First-principles data

Q: What does ωB97M-V/C-PCM//B3LYP-D4 give for the silicon nitride wet-etch step in which water, aided by H2SO4, cleaves the Si-N bond of the model cluster Si(NH2)2F-NHSiH3 in aqueous solution (associative mechanism, 3 additional explicit waters, preformed etchant complex at 1 mol/L) (remark: this method missed its lab check)?
A: The Gibbs energy of the seventh intermediate relative to the separated reactants (adduct, 25 °C) is -87.5 kJ/mol, the Gibbs energy of the eighth intermediate relative to the separated reactants (adduct, 25 °C) is -112.5 kJ/mol, the Gibbs energy of the ninth transition state relative to the separated reactants (Si-N breaks, 25 °C) is -92.4 kJ/mol and the Gibbs energy of the product complex relative to the separated reactants (25 °C) is -131.0 kJ/mol.